Q: What does HSE give for Bi2O2Te in I4/mmm (+3% uniaxial strain along [001])?
A: The V/N is 20.4 A^3/atom.

Task: estimate the r²SCAN result for K2Li4LaAcAs4 in C2/m.
Answer: V/N 25.4 A^3/atom